A (111) slab of pyrochlore Gd2Mo2O7 was studied in r2SCAN, where its adsorption energy of intact H2 (r²SCAN) equals -0.20 eV.

Within r2SCAN, a (10-10) slab of PbCu2SiS4 [P3221] is found to have an adsorption energy of intact H2 (r²SCAN) of -0.17 eV.

Within r2SCAN, a (01-12) slab of Hf3Zr5N8 [R-3m] is found to have an adsorption energy of intact H2 (r²SCAN) of -0.19 eV.

Within r2SCAN, the (010) surface of Tb2Co2In [Cmmm] is found to have an adsorption energy of intact H2 (r²SCAN) of -0.09 eV.

The (010) surface of ZnBe2S3 [Fdd2] was studied in r2SCAN, where its adsorption energy of intact H2 (r²SCAN) equals -0.08 eV.

Within r2SCAN, a (10-10) slab of Lu2Mn12P7 [P-6] is found to have an adsorption energy of intact H2 (r²SCAN) of -0.29 eV.

A (010) slab of La2Cu2O5 [Pbam] was studied in r2SCAN, where its adsorption energy of intact H2 (r²SCAN) equals -0.10 eV.

A (11-20) slab of hexagonal GdSi2 was studied in r2SCAN, where its adsorption energy of intact H2 (r²SCAN) equals -0.17 eV.